formula & symmetry & functional & formation energy [eV per atom] & observed \\
\hline
mercury(II) selenide & #1 & r²SCAN+rVV10 & -0.21 & HgSe (F-43m): formation enthalpy -59.5 kJ/mol (298 K) \\